Compound, System, Method, Remark, Result
an isolated pair of neutral B and Ar atoms, "lowest electronic state found, head-on collision, by centre-of-mass energy", scalar-relativistic r2SCAN, not checked against measurements, minimum internuclear distance at a collision energy of 1 eV 1.920 angstrom; minimum internuclear distance at a collision energy of 3 eV 1.560 angstrom; minimum internuclear distance at a collision energy of 10 eV 1.238 angstrom; minimum internuclear distance at a collision energy of 30 eV 0.992 angstrom; minimum internuclear distance at a collision energy of 100 eV 0.731 angstrom; minimum internuclear distance at a collision energy of 300 eV 0.4824 angstrom
isolated neutral F–Ne atom pair, "energies in the center-of-mass system, collision at zero impact parameter, lowest state found", scalar-relativistic PBE0, not checked against measurements, minimum internuclear distance at a collision energy of 1 eV 1.660 angstrom; minimum internuclear distance at a collision energy of 3 eV 1.436 angstrom; minimum internuclear distance at a collision energy of 10 eV 1.188 angstrom; minimum internuclear distance at a collision energy of 30 eV 0.896 angstrom; minimum internuclear distance at a collision energy of 100 eV 0.644 angstrom; minimum internuclear distance at a collision energy of 300 eV 0.4653 angstrom
an isolated pair of neutral S and La atoms, "lowest electronic state found, head-on collision, by centre-of-mass energy", scalar-relativistic CCSD(T), not checked against measurements, minimum internuclear distance at a collision energy of 1000 eV 0.583 angstrom
isolated neutral V–Ir atom pair, "energies in the center-of-mass system, collision at zero impact parameter, lowest state found", scalar-relativistic r2SCAN, "not checked against measurements; r2SCAN's free V atom has a configuration that isn't the lowest in CCSD(T); lacks spin-orbit coupling, which matters here", minimum internuclear distance at a collision energy of 1 eV 1.568 angstrom; minimum internuclear distance at a collision energy of 3 eV 1.523 angstrom; minimum internuclear distance at a collision energy of 10 eV 1.417 angstrom; minimum internuclear distance at a collision energy of 30 eV 1.266 angstrom; minimum internuclear distance at a collision energy of 100 eV 1.053 angstrom
an isolated pair of neutral As and Ir atoms, "lowest electronic state found, head-on collision, by centre-of-mass energy", scalar-relativistic MP2, not checked against measurements, minimum internuclear distance at a collision energy of 1000 eV 0.676 angstrom; minimum internuclear distance at a collision energy of 3000 eV 0.501 angstrom
isolated neutral Ni–I atom pair, "energies in the center-of-mass system, collision at zero impact parameter, lowest state found", scalar-relativistic ωB97M-V, not checked against measurements, minimum internuclear distance at a collision energy of 1000 eV 0.629 angstrom; minimum internuclear distance at a collision energy of 3000 eV 0.453 angstrom
isolated neutral Sn–Ir atom pair, "energies in the center-of-mass system, collision at zero impact parameter, lowest state found", scalar-relativistic ωB97M-V, not checked against measurements, minimum internuclear distance at a collision energy of 1000 eV 0.752 angstrom; minimum internuclear distance at a collision energy of 3000 eV 0.555 angstrom
isolated neutral K–Rh atom pair, "energies in the center-of-mass system, collision at zero impact parameter, lowest state found", scalar-relativistic ωB97M-V, not checked against measurements, minimum internuclear distance at a collision energy of 1000 eV 0.575 angstrom; minimum internuclear distance at a collision energy of 3000 eV 0.3928 angstrom
isolated neutral Ti–Ta atom pair, "energies in the center-of-mass system, collision at zero impact parameter, lowest state found", scalar-relativistic MP2, "not checked against measurements; lacks spin-orbit coupling, which matters here; less sure, as one determinant describes the pair poorly; far from CCSD(T), as second order isn't enough", minimum internuclear distance at a collision energy of 1 eV 1.567 angstrom; minimum internuclear distance at a collision energy of 3 eV 1.527 angstrom
isolated neutral Ne–Tl atom pair, "energies in the center-of-mass system, collision at zero impact parameter, lowest state found", scalar-relativistic ωB97M-V, not checked against measurements, minimum internuclear distance at a collision energy of 300 eV 0.765 angstrom; minimum internuclear distance at a collision energy of 1000 eV 0.537 angstrom; minimum internuclear distance at a collision energy of 3000 eV 0.3665 angstrom
isolated neutral Cr–Ru atom pair, "energies in the center-of-mass system, collision at zero impact parameter, lowest state found", scalar-relativistic MP2, "not checked against measurements; less sure, as one determinant describes the pair poorly; far from CCSD(T), as second order isn't enough", minimum internuclear distance at a collision energy of 1 eV 1.451 angstrom; minimum internuclear distance at a collision energy of 3 eV 1.418 angstrom; minimum internuclear distance at a collision energy of 10 eV 1.326 angstrom
isolated neutral H–Hf atom pair, "energies in the center-of-mass system, collision at zero impact parameter, lowest state found", scalar-relativistic MP2, not checked against measurements, minimum internuclear distance at a collision energy of 300 eV 0.3644 angstrom; minimum internuclear distance at a collision energy of 1000 eV 0.221 angstrom; minimum internuclear distance at a collision energy of 3000 eV 0.1273 angstrom
isolated neutral Ti–Ir atom pair, "energies in the center-of-mass system, collision at zero impact parameter, lowest state found", scalar-relativistic PBE0, not checked against measurements, minimum internuclear distance at a collision energy of 300 eV 0.846 angstrom; minimum internuclear distance at a collision energy of 1000 eV 0.632 angstrom; minimum internuclear distance at a collision energy of 3000 eV 0.4519 angstrom
an isolated pair of neutral C and Hg atoms, "lowest electronic state found, head-on collision, by centre-of-mass energy", scalar-relativistic MP2, not checked against measurements, minimum internuclear distance at a collision energy of 1000 eV 0.4574 angstrom; minimum internuclear distance at a collision energy of 3000 eV 0.3031 angstrom
isolated neutral B–Sb atom pair, "energies in the center-of-mass system, collision at zero impact parameter, lowest state found", scalar-relativistic MP2, not checked against measurements, minimum internuclear distance at a collision energy of 1 eV 1.568 angstrom; minimum internuclear distance at a collision energy of 3 eV 1.489 angstrom; minimum internuclear distance at a collision energy of 10 eV 1.325 angstrom; minimum internuclear distance at a collision energy of 30 eV 1.103 angstrom; minimum internuclear distance at a collision energy of 100 eV 0.833 angstrom; minimum internuclear distance at a collision energy of 300 eV 0.615 angstrom
an isolated pair of neutral Se and Zr atoms, "lowest electronic state found, head-on collision, by centre-of-mass energy", scalar-relativistic MP2, not checked against measurements, minimum internuclear distance at a collision energy of 3000 eV 0.4446 angstrom
isolated neutral F–Ar atom pair, "energies in the center-of-mass system, collision at zero impact parameter, lowest state found", scalar-relativistic PBE0, not checked against measurements, minimum internuclear distance at a collision energy of 1 eV 1.793 angstrom; minimum internuclear distance at a collision energy of 3 eV 1.562 angstrom; minimum internuclear distance at a collision energy of 10 eV 1.263 angstrom; minimum internuclear distance at a collision energy of 30 eV 0.999 angstrom; minimum internuclear distance at a collision energy of 100 eV 0.764 angstrom; minimum internuclear distance at a collision energy of 300 eV 0.571 angstrom
an isolated pair of neutral Zn and Y atoms, "lowest electronic state found, head-on collision, by centre-of-mass energy", scalar-relativistic r2SCAN, not checked against measurements, minimum internuclear distance at a collision energy of 1000 eV 0.607 angstrom; minimum internuclear distance at a collision energy of 3000 eV 0.4245 angstrom
isolated neutral F–Hg atom pair, "energies in the center-of-mass system, collision at zero impact parameter, lowest state found", scalar-relativistic LDA, not checked against measurements, minimum internuclear distance at a collision energy of 1000 eV 0.515 angstrom; minimum internuclear distance at a collision energy of 3000 eV 0.3499 angstrom
isolated neutral Fe–Hf atom pair, "energies in the center-of-mass system, collision at zero impact parameter, lowest state found", scalar-relativistic ωB97M-V, not checked against measurements, minimum internuclear distance at a collision energy of 300 eV 0.834 angstrom; minimum internuclear distance at a collision energy of 1000 eV 0.632 angstrom; minimum internuclear distance at a collision energy of 3000 eV 0.4584 angstrom
an isolated pair of neutral Ti and Tc atoms, "lowest electronic state found, head-on collision, by centre-of-mass energy", scalar-relativistic r2SCAN, not checked against measurements, minimum internuclear distance at a collision energy of 300 eV 0.797 angstrom; minimum internuclear distance at a collision energy of 1000 eV 0.583 angstrom; minimum internuclear distance at a collision energy of 3000 eV 0.4017 angstrom
isolated neutral Be–Tl atom pair, "energies in the center-of-mass system, collision at zero impact parameter, lowest state found", scalar-relativistic MP2, "not checked against measurements; lacks spin-orbit coupling, which matters here", minimum internuclear distance at a collision energy of 1 eV 1.920 angstrom; minimum internuclear distance at a collision energy of 3 eV 1.713 angstrom; minimum internuclear distance at a collision energy of 10 eV 1.401 angstrom; minimum internuclear distance at a collision energy of 30 eV 1.123 angstrom; minimum internuclear distance at a collision energy of 100 eV 0.844 angstrom; minimum internuclear distance at a collision energy of 300 eV 0.616 angstrom
isolated neutral Co–Hf atom pair, "energies in the center-of-mass system, collision at zero impact parameter, lowest state found", scalar-relativistic Hartree-Fock, not checked against measurements, minimum internuclear distance at a collision energy of 300 eV 0.841 angstrom; minimum internuclear distance at a collision energy of 1000 eV 0.637 angstrom; minimum internuclear distance at a collision energy of 3000 eV 0.4627 angstrom
isolated neutral Hg–Bi atom pair, "energies in the center-of-mass system, collision at zero impact parameter, lowest state found", scalar-relativistic PBE0, not checked against measurements, minimum internuclear distance at a collision energy of 300 eV 1.081 angstrom; minimum internuclear distance at a collision energy of 1000 eV 0.819 angstrom; minimum internuclear distance at a collision energy of 3000 eV 0.611 angstrom
isolated neutral Cl–Ag atom pair, "energies in the center-of-mass system, collision at zero impact parameter, lowest state found", scalar-relativistic ωB97M-V, not checked against measurements, minimum internuclear distance at a collision energy of 1000 eV 0.567 angstrom; minimum internuclear distance at a collision energy of 3000 eV 0.3861 angstrom
isolated neutral Cu–Sn atom pair, "energies in the center-of-mass system, collision at zero impact parameter, lowest state found", scalar-relativistic r2SCAN, not checked against measurements, minimum internuclear distance at a collision energy of 1 eV 1.841 angstrom; minimum internuclear distance at a collision energy of 3 eV 1.748 angstrom; minimum internuclear distance at a collision energy of 10 eV 1.570 angstrom; minimum internuclear distance at a collision energy of 30 eV 1.351 angstrom; minimum internuclear distance at a collision energy of 100 eV 1.100 angstrom; minimum internuclear distance at a collision energy of 300 eV 0.867 angstrom
isolated neutral Sc–Te atom pair, "energies in the center-of-mass system, collision at zero impact parameter, lowest state found", scalar-relativistic CCSD(T), not checked against measurements, minimum internuclear distance at a collision energy of 1 eV 1.960 angstrom; minimum internuclear distance at a collision energy of 3 eV 1.881 angstrom; minimum internuclear distance at a collision energy of 10 eV 1.704 angstrom; minimum internuclear distance at a collision energy of 30 eV 1.458 angstrom; minimum internuclear distance at a collision energy of 100 eV 1.149 angstrom; minimum internuclear distance at a collision energy of 300 eV 0.865 angstrom
an isolated pair of neutral V and Zr atoms, "lowest electronic state found, head-on collision, by centre-of-mass energy", scalar-relativistic ωB97M-V, not checked against measurements, minimum internuclear distance at a collision energy of 1 eV 1.655 angstrom; minimum internuclear distance at a collision energy of 3 eV 1.577 angstrom; minimum internuclear distance at a collision energy of 10 eV 1.431 angstrom; minimum internuclear distance at a collision energy of 30 eV 1.248 angstrom; minimum internuclear distance at a collision energy of 100 eV 1.016 angstrom; minimum internuclear distance at a collision energy of 300 eV 0.802 angstrom
isolated neutral H–Cs atom pair, "energies in the center-of-mass system, collision at zero impact parameter, lowest state found", scalar-relativistic r2SCAN, not checked against measurements, minimum internuclear distance at a collision energy of 1 eV 1.577 angstrom; minimum internuclear distance at a collision energy of 3 eV 1.414 angstrom; minimum internuclear distance at a collision energy of 10 eV 1.135 angstrom; minimum internuclear distance at a collision energy of 30 eV 0.855 angstrom; minimum internuclear distance at a collision energy of 100 eV 0.580 angstrom; minimum internuclear distance at a collision energy of 300 eV 0.3728 angstrom
isolated neutral Ga–Re atom pair, "energies in the center-of-mass system, collision at zero impact parameter, lowest state found", scalar-relativistic ωB97M-V, not checked against measurements, minimum internuclear distance at a collision energy of 300 eV 0.884 angstrom; minimum internuclear distance at a collision energy of 1000 eV 0.661 angstrom; minimum internuclear distance at a collision energy of 3000 eV 0.4873 angstrom
isolated neutral F–Sr atom pair, "energies in the center-of-mass system, collision at zero impact parameter, lowest state found", scalar-relativistic PBE0, not checked against measurements, minimum internuclear distance at a collision energy of 1000 eV 0.4436 angstrom; minimum internuclear distance at a collision energy of 3000 eV 0.2895 angstrom
an isolated pair of neutral Mg and Mo atoms, "lowest electronic state found, head-on collision, by centre-of-mass energy", scalar-relativistic r2SCAN, not checked against measurements, minimum internuclear distance at a collision energy of 1 eV 2.204 angstrom; minimum internuclear distance at a collision energy of 3 eV 1.966 angstrom; minimum internuclear distance at a collision energy of 10 eV 1.603 angstrom; minimum internuclear distance at a collision energy of 30 eV 1.293 angstrom; minimum internuclear distance at a collision energy of 100 eV 0.993 angstrom; minimum internuclear distance at a collision energy of 300 eV 0.724 angstrom